Simulation summary

Ni4PdPt (space group Pmm2), (113) surface / r2SCAN meta-GGA / surface energy 1.75 J/m2